Computed values

3C-SiC in F-43m, C on Si's site next to interstitial H, in its lowest form at each charge by HSE (remark: not checked against measurements) -> minimum eigenvalue of the elastic dipole tensor P(q = +1), electron chemical potential at the VBM (positive for a defect that expands the host) -13.7 eV, median eigenvalue of Pij for q = +1 and EF = Ev (positive = lattice expansion) -13.7 eV, largest elastic dipole eigenvalue at charge +1, Fermi energy at the valence-band maximum (positive if the lattice expands) 11.2 eV
monoclinic HfO2 in P21/c, Mg–N complex (MgHf–NO), in its lowest form at each charge by r²SCAN (remark: the supercell may bias an open shell's anisotropy; not checked against measurements) -> minimum eigenvalue of the elastic dipole tensor P(q = +2), electron chemical potential at the VBM (positive for a defect that expands the host) 2.0 eV, median eigenvalue of Pij for q = +2 and EF = Ev (positive = lattice expansion) 8.7 eV, largest elastic dipole eigenvalue at charge +2, Fermi energy at the valence-band maximum (positive if the lattice expands) 10.3 eV